| Compound | Space group | System | Method | Remark | Isotropic hyperfine coupling constant a$_{iso}$ for ¹¹⁵In [MHz] | Anisotropic ¹¹⁵In hyperfine interaction constant b (A∥ = a + 2b) [MHz] |
|---|---|---|---|---|---|---|
| bixbyite In$_{2}$O$_{3}$ | - | Cu$_\text{In}$ center, charge 0, spin 1, on the In site with 6 O at a mean 2.18 Å, about S6 symmetry, nucleus: In with 6 O at 2.13 to 2.24 Å, 3.81 Å from the atom with the most spin, mean of 6 alike | PBEsol on HSE06 geometries | the isotropic part lacks core polarization | -5.93 | 1.58 |
| GaInO$_{4}$Zn | P2/m, #10 | O$_\text{i}$ center, Ga and Zn ordered in rows, charge +1, spin 1/2, about Cs symmetry, nucleus: In with 6 O at 2.14 to 2.26 Å, 5.71 Å from the atom with the most spin, mean of 2 alike | hybrid DFT (HSE06) | the state is in doubt; the isotropic part lacks core polarization | -8.36 | 0.52 |